At the PBE0-D3(BJ)//ωB97X-D3(BJ) level, TaI5 + (CH3)3CNH2 → Ta((CH3)3CNH)I4 + HI (protonolysis, gas phase) (remark: the same calculation in ωB97M-V missed its lab check on transition metals' reaction enthalpies) shows a ΔHr(T = 298 K) of 4.8 kJ/mol. At the PBEsol ΔSCF on r²SCAN+rVV10 geometries level, a surface Ta atom (bonded to 5 N, and to O of the adsorbate; level with the adsorbate-free surface's top heavy atom) beside intact adsorbed NO on structurally distorted (100)-oriented cubic TaN with a bare surface (coverage 0.65 per nm²) (remark: its lab check passed, but had no case like this; the thin slab distorts; the surface is metastable, as it has a lower form; the slab is probably too thin, so it may be 0.4 eV off; a bond of the surface opens) shows an EB(Ta 4f7/2) − EB(substrate Ta 4f7/2) of 0.24 eV.